DFT results

MgAgAs-type ErNiSb
functional: r2SCAN+rVV10
density: 9.50 g/cm³
energy above competing phases: -131 meV/atom

LiCuAl2Se4 (I-4), (101) surface, against: water
functional: band alignment (HSE06, as a correction to r2SCAN+rVV10)
remark: from the mean of two faces 0.5 eV apart; about 0.3 eV less on a face of like energy
limiting margin for splitting neutral water by HSE06 at the most stable face: 0.87 eV

Rh4GaGeAs2(0 1 1) surface (Pm)
functional: r2SCAN
adsorption energy of whole H2 in r2SCAN: -0.21 eV

Zr15Ag2Hg2Sb (P42/m), (210) surface
functional: r2SCAN+rVV10
surface energy: 2.09 J/m²

Ta6V13WS38 (P-3)
functional: r2SCAN
shear modulus: 31 GPa
Young's modulus: 75 GPa

Ti7Pt2C6 (P-3m1)
functional: r2SCAN
density: 7.78 g/cm³
cohesive energy: 6.92 eV/atom
states at Fermi level: 0.32 per eV per atom

Sc3Ag2Zn2(1 1 2) surface (I4/mmm)
functional: r2SCAN
surface energy: 1.44 J/m²

Mg21Ta10N30 (P1)
functional: r2SCAN
formation energy: -1.27 eV per atom

Rb2SrB3CN2 (P1)
functional: r2SCAN+rVV10
density: 2.32 g/cm³
energy above competing phases: 65 meV/atom
cohesive energy: 5.13 eV/atom
states at Fermi level: 0.27 per eV per atom

PbFe7(SO4)8(OH)7·H2O (P1)
functional: r2SCAN+U+rVV10
largest atomic moment: 4.04 μB
magnetisation: 0.08 T
lead of parallel spins over the best other order: -58 meV per magnetic atom

Cd2Cr3IrS8(1 1 0) surface (Pmma)
functional: RPBE
adsorption energy of H by RPBE: -0.03 eV

calcite-type GaBO3 (R-3c)
functional: r2SCAN
density: 4.98 g/cm³
cohesive energy: 5.85 eV/atom